Calculated properties

ZrTaNb in P3m1, #156, (0001) biaxial strain, ε$_∥$ = -3.6%, ε$_⊥$ = 0 by DFT-PBEsol → density of electronic states g(E) within roughly 0.2 eV on either side of the Fermi level 1.216 states/eV per atom, average Fermi velocity 3.320 10⁵ m/s, elastic strain energy 56.85 meV/atom, mean in-plane normal stress in the tension-positive convention -14.12 GPa
CuAgIrBr$_6$ in R3, #146, -1.2% isotropic strain within the (0001) plane by r2SCAN+D3(BJ) → density of electronic states g(E) within roughly 0.2 eV on either side of the Fermi level 0.681 states/eV per atom, spin polarisation near the Fermi level -78.50 %, maximum spin magnetic moment on a single atom 0.391 μ_B, elastic strain energy 1.906 meV/atom, mean in-plane normal stress in the tension-positive convention -1.021 GPa
ScRhPtSn in I-4m2 by MVS → density of electronic states g(E) within roughly 0.2 eV on either side of the Fermi level 0.360 states/eV per atom, average Fermi velocity 3.249 10⁵ m/s
Cr2PdSe6 in P-31m, at 2 GPa by DFT-HSE06 → density of electronic states g(E) within roughly 0.2 eV on either side of the Fermi level 0.255 states/eV per atom, spin polarisation near the Fermi level 23.87 %, maximum spin magnetic moment on a single atom 2.950 μ_B
Pt$_3$Ag$_2$Cu$_2$ in C2/m, #12, constrained to the Co$_3$Ag$_2$Cu$_2$ lattice by DFT-HSE06 → density of electronic states g(E) within roughly 0.2 eV on either side of the Fermi level 0.387 states/eV per atom
L12 TiPd3 in Pm-3m, -2% biaxial strain in the (111) plane by DFT-HSE06 → density of electronic states g(E) within roughly 0.2 eV on either side of the Fermi level 0.253 states/eV per atom, average Fermi velocity 3.943 10⁵ m/s
ordered Cr$_4$In$_{0.5}$Ga$_{0.5}$ in P4/m, #83, shear strain of +1.5% between the [110] and [001] directions by DFT-r2SCAN → density of electronic states g(E) within roughly 0.2 eV on either side of the Fermi level 0.099 states/eV per atom, maximum spin magnetic moment on a single atom 2.353 μ_B
TiV$_5$Mo$_2$ in I4/mmm, #139 by DFT-HSE06 → density of electronic states g(E) within roughly 0.2 eV on either side of the Fermi level 1.107 states/eV per atom
TiInBr$_6$ in R$\bar{3}$, #148 by DFT-PBEsol → density of electronic states g(E) within roughly 0.2 eV on either side of the Fermi level 0.338 states/eV per atom
PdCo$_2$PtSn$_2$ in P3m1, #156, constrained to the PdCo$_2$PtGe$_2$ lattice by DFT-PBEsol → density of electronic states g(E) within roughly 0.2 eV on either side of the Fermi level 0.639 states/eV per atom, elastic constant C$_{11}$ 480.2 GPa, elastic constant C$_{12}$ 310.0 GPa, elastic constant C$_{13}$ 240.7 GPa, elastic constant C$_{33}$ 290.8 GPa, elastic constant C$_{44}$ 66.01 GPa
LaNiRuSn$_2$ in P4/nmm, #129 by DFT-HSE06 → density of electronic states g(E) within roughly 0.2 eV on either side of the Fermi level 0.407 states/eV per atom
Mo3Au5 in Cmmm by DFT-PBEsol → density of electronic states g(E) within roughly 0.2 eV on either side of the Fermi level 1.178 states/eV per atom
Cu$_6$AlSn in P$\bar{6}$m2, #187 by GAM → density of electronic states g(E) within roughly 0.2 eV on either side of the Fermi level 0.316 states/eV per atom
CaCuAsF in P4/nmm, #129, uniaxially strained by +1% along [100] by r2SCAN+D3(BJ) → density of electronic states g(E) within roughly 0.2 eV on either side of the Fermi level 0.421 states/eV per atom, elastic strain energy 0.566 meV/atom, applied uniaxial stress (σ > 0 for tension) 0.480 GPa
ScNiGa$_5$ in P4/mmm, #123 by DFT-r2SCAN → density of electronic states g(E) within roughly 0.2 eV on either side of the Fermi level 0.334 states/eV per atom, G$_{VRH}$ 49.34 GPa, Young's modulus (Voigt–Reuss–Hill average) 126.6 GPa, elastic constant C$_{11}$ 191.9 GPa, elastic constant C$_{12}$ 28.09 GPa, elastic constant C$_{13}$ 65.02 GPa
TaZn$_7$ in Fm$\bar{3}$m, #225, uniaxial [111] strain of +3%, laterally clamped by DFT-HSE06 → density of electronic states g(E) within roughly 0.2 eV on either side of the Fermi level 0.183 states/eV per atom